polar orthorhombic (Pca21) Hf0.5Zr0.5O2 with Ga on 6.25% of the cation sites and compensating vacancies on 1.56% of the O sites, (111) film at 0% biaxial strain, one quasi-random Hf15Zr15Ga2O63 cell, single domain, axis 1 the long one and 3 along the polarization as counted from fluorite; r2SCAN+rVV10 (remark: not checked against measurements); stiffness matrix element C11: 339 GPa; stiffness matrix element C22: 392 GPa; stiffness matrix element C33: 397 GPa; stiffness matrix element C23: 133 GPa; stiffness matrix element C13: 105 GPa; stiffness matrix element C12: 135 GPa
amorphous W39Si23N38, without spin; r²SCAN (remark: not checked against measurements; a learned potential made the glass; rough, from one cell); bulk modulus: 190 GPa
hydroxylated monoclinic HfO2(-111), with 2.3 terminal OH and 2.3 bridging OH per nm², reaction O-H* + SiH2(NEt2)2 → O-SiH2(NEt2)* + HNEt2 (first ligand exchange), 1.31 nm² cell; ωB97M-V//r2SCAN+rVV10 (remark: not checked against measurements; the reference surface relaxed to a lower form); ΔE_ads before reaction (negative if bound): -1.36 eV; reaction energy from separated reactants to separated products: -0.23 eV; E(separated products, best site found) − E(separated reactants): -1.62 eV
hydrogen-terminated Si(111) surface, reaction SiH2(g) + H* → SiH3* (insertion in a surface bond) at a surface Si atom, in-plane supercell area 1.15 nm²; r2SCAN+rVV10 (remark: not checked against measurements; no saddle was found); activation barrier relative to the start of the reaction pathway: 0.00 eV
atomic H coadsorbed with 7.0 preadsorbed Cl atoms per nm² on Rh(111), slab cell with a surface area of 1.01 nm²; rev-vdW-DF2; q_Bader(ads): -0.12 e; Δφ on adsorption: 0.08 eV; maximum harmonic vibrational wavenumber of the adsorbate: 1153 1/cm
amorphous InGaZnO₄ generated with a cooling rate of 270 K/ps, O atom (bonded to 2 In and 1 Zn at 1.86 to 2.10 Å), melt-quench model no. 8, without defects; LAK on r2SCAN geometries (remark: such values missed their lab check; a learned potential made the glass); ¹⁷O NMR quadrupolar coupling parameter C_Q: 3.54 MHz
clean Si(001)-2×1, with one C atom just under the site, reaction BH3(g) → BH2* + H* (dissociative adsorption) at the two atoms of one dimer (bare Si and bare Si), 2.36 nm² cell; HSE06-D3(BJ)//r2SCAN+rVV10 (remark: not checked against measurements); ΔE_ads before reaction (negative if bound): -2.41 eV; reaction energy with the separated reactants as the zero of energy, to the product: -2.30 eV
ferroelectric orthorhombic zirconium(IV) oxide, sodium interstitial; r2SCAN with HSE06 band edges + a polaron self-interaction correction (remark: the carriers may be the host's own; a lower state may be missing); 0–0 transition energy for hole capture starting from charge state 0: 4.85 eV; lattice reorganization energy λ (h⁺ capture, initial q = 0): 0.98 eV; avg. phonon energy (h⁺ capture at q = 0): 61 meV; lower bound on the HR factor for hole capture at charge 0: 16.2; classical hole capture barrier from the configuration coordinate diagram (initial charge 0): 3.79 eV; 300 K emission peak width (FWHM) for capture of a VBM hole by the 0 charge state: 0.63 eV
Si–N bond cleavage by HF together with H₃O⁺ in the silicon nitride cluster model Si(OH)₃-NHSiH₃ in aqueous solution, 3 more waters included explicitly, 1 mol dm⁻³ etchant with its components already associated, proceeds associatively; ωB97M-V/SMD//B3LYP-D4 (remark: this method missed its lab check; ωB97M-V's Si-N barriers are far below those from measured etch rates); gas-phase electronic contribution to the activation free energy at 25 °C: -111.7 kJ mol⁻¹; implicit solvation contribution to the free energy barrier at 25 °C: 67.6 kJ mol⁻¹; ΔZPE‡ at 25 °C: 15.8 kJ mol⁻¹; ΔH‡_thermal (25 °C, excl. ZPE): -1.3 kJ mol⁻¹; −TΔS contribution to ΔG‡ at 25 °C: 57.1 kJ mol⁻¹
O₂_i molecule in a-In-Ga-Zn-O at an In:Ga:Zn atomic ratio of 1:2:1, at a site beside a void where it rests at charge 0 as a triplet O2 molecule, with O bonded to In at 2.59 Å, and O bonded to In at 2.45 Å, Fermi level at the conduction band minimum, against O2 gas; HISS (remark: a learned potential made the glass; not checked against measurements, and a related check on crystals missed; without dispersion; one site in one model; includes a lasting rearrangement of the glass); formation energy at charge -1: -1.22 eV
gas-phase dissociative electron attachment e⁻ + LaCl3(NHMe2) → LaCl2(NHMe2) + Cl⁻; ωB97M-V//ωB97X-D3(BJ) (remark: not checked against measurements); thermodynamic energy threshold E_thr at 0 K: 2.17 eV
gas-phase transition state leading from C₆H₅NH₂ + Si(CH₃)(OSiH₃)₃ to CH₄ + Si(OSiH₃)₃(NHC₆H₅), singlet path; second reactant: a molecular model of a methyl; surface modeled: a low-k organosilicate; ωB97X-D3(BJ); abs(ν_imag): 1505 1/cm; hydrogen–silicon interatomic distance for the additional bond joining the reactants: 1.89 Å; H-Si Mayer bond order (extra bond between the reactants): 0.18; Σq_Hirshfeld (atoms of reactant 1): 0.23 e
interstitial Ru in amorphous Hf₂Si₂O₅N₂, q = +1, average of the lowest-energy sites of the cells; r²SCAN (remark: this method missed its lab check; a learned potential made the glass); shortest Ru–X distance (X = any atom): 2.08 Å
the reaction Hacac* → acac* + H* on Al/Sc-terminated Al3Sc(111), Hacac: acetylacetone (enol), acac: acetylacetonate; r2SCAN+rVV10//rev-vdW-DF2 (remark: the same calculation in rev-vdW-DF2 missed its lab check); Ea from the adsorbed reactant: 0.46 eV; transition-state level on the energy profile, with the gas-phase reactant as zero: -1.32 eV
layer of O* adatoms on Si-terminated HfSi(210) (axis convention b < c < a), slab cell with a surface area of 1.07 nm²; rev-vdW-DF2; Φ at 7.5 adsorbates per nm²: 5.08 eV; Δq_Bader per adsorbate (mean, negative for electron gain) at 7.5 nm⁻²: -1.44 e; Φ at 9.4 adsorbates per nm²: 5.36 eV; Δq_Bader per adsorbate (mean, negative for electron gain) at 9.4 nm⁻²: -1.44 e; Φ at 11.2 adsorbates per nm²: 5.45 eV; Δq_Bader per adsorbate (mean, negative for electron gain) at 11.2 nm⁻²: -1.44 e
thermal ALD of MoSi₂ on Si-terminated tetragonal MoSi₂(112) using MoCl₅ and then SiH₃N(CH₃)₂, doses: 10 Pa for 2 s then 100 Pa for 10 s, with 5 s purges; a mean-field microkinetic model on r2SCAN+rVV10//rev-vdW-DF2 (worse than guessing on published processes) (remark: this model missed its lab check; some by-products' volatility is assumed; saturation is unsure, as dense layers rebuild the surface; no growth of MoSi2, with solid MoCl2 favoured; that may be false, as this functional puts deposition too far uphill); net Mo growth per cycle at 200 °C: -0.067 atoms/nm²; net Si growth per cycle at 200 °C: -0.13 atoms/nm²
SiCl₂N(CH₃)₂ on Ni-terminated δ-Ni₂Si(100), axes b < a < c; rev-vdW-DF2; nearest-neighbour N_ads–Ni_surf distance: 2.02 Å; nearest-neighbour Si_ads–Ni_surf distance: 2.22 Å; intra-adsorbate C–N bond length: 1.48 Å; intra-adsorbate N–Si bond length: 1.83 Å; intra-adsorbate Si–Cl bond length: 2.10 Å
H-free amorphous silicon oxycarbide with 9 at.% C (Si₄₂C₁₀O₆₄ model), one CO molecule; r2SCAN+rVV10 (remark: not checked against measurements; the glass is a bond-switching model; for the intact gas, which may also react with the glass); solution energy E_sol at the lowest-energy site (gas-phase reference, negative = bound, median over 5 simulation cells): -0.34 eV; ΔE_sol with ZPE (most stable site, relative to the free gas, < 0 if bound, median of 5 cells): -0.32 eV
elementary step cyclo[CCH₂CH₂CHCHCHCH₂CH]* ⟶ cyclo[CCH₂CHCHCHCHCH₂CH]* + H* on the Al-terminated (001) facet of θ-phase CuAl₂; rev-vdW-DF2 (remark: not checked against measurements); reaction energy with each species adsorbed separately: 0.65 eV
CoCl(PH₃)⁺ + Cl + 2e⁻ channel in electron ionization of gaseous CoCl₂(PH₃); B2GP-PLYP-D3(BJ)//ωB97X-D3(BJ) (remark: not checked against measurements); thermodynamic energy threshold E_thr at 0 K: 10.98 eV
ligand dissociation step (cyclo[C(CHCH₃)CHCHCHCH])Ir(CHD)(ad) → cyclo[C(CHCH₃)CHCHCHCH](ad) + Ir(CHD)(ad) on the (211) facet of Ir, chd: 1,3-cyclohexadiene; harmonic transition-state theory on optB88-vdW//rev-vdW-DF2 (remark: the same calculation in rev-vdW-DF2 missed its lab check on barriers; an earlier saddle may be higher; no saddle, and the path may rise further); base-10 logarithm of the forward reaction rate constant in s⁻¹ at 200 °C: 10.2; base-10 logarithm of the forward reaction rate constant in s⁻¹ at 300 °C: 10.6; base-10 logarithm of the forward reaction rate constant in s⁻¹ at 400 °C: 10.9; log10 of the backward rate constant in site⁻¹ s⁻¹ at 300 °C and unit coverages: 5.3
O₂_i molecule in a-In-Ga-Zn-O at an In:Ga:Zn atomic ratio of 3:2:1, sites beside voids, averaged; DD-PBE0 (remark: a learned potential made the glass; not checked against measurements, and a related check on crystals missed); (0/-2) transition level below the conduction band: 0.83 eV; (0/-1) acceptor level below the conduction band: 0.96 eV; (-1/-2) double acceptor level below the conduction band: 0.70 eV
OH-terminated amorphous Al₂O₃ (7.2 OH nm⁻²), O atom (bonded to W) of intact adsorbed WOCl4, adsorbate coverage of 0.90 per nm²; r2SCAN ΔSCF on r2SCAN+rVV10 geometries (remark: not checked against measurements; one small patch, and a learned potential made the glass; the surface is metastable, as it has a lower form; a bond of the surface opens; less sure, as electrons probably drifted into a level that the hole pulls down); O 1s binding energy minus that of O bonded to W in gaseous WOCl₄: -2.27 eV; screening contribution to the O 1s binding energy shift with respect to O bound to W in gaseous WOCl₄: -1.00 eV
amorphous SiO₂ surface with an OH density of 4.1 nm⁻², reaction [C4H10O2Si]H* + Hf(NMe2)4 → [C4H10O2Si]Hf(NMe2)3* + HNMe2 (Hf(NMe2)4 = tetrakis(dimethylamido)hafnium) at a full inhibitor layer of butyltrihydroxysilane (bound by Si(nBu)(OH)3 + H* → SiC4H11O2* + H2O; 2.8 per nm²), 1.45 nm² slab cell, gas phase at 10 Pa; transition-state theory on optB88-vdW//r2SCAN+rVV10 (remark: not checked against measurements; an upper limit; one patch of a glass that a learned potential made; the slab has a lower form; with estimated vibrations); log₁₀ of the net reaction rate per surface site (s⁻¹) at 150 °C, side reactions ignored: 4.1; log₁₀ of the net reaction rate per surface site (s⁻¹) at 250 °C, side reactions ignored: 4.1; log₁₀ of the net reaction rate per surface site (s⁻¹) at 350 °C, side reactions ignored: 4.0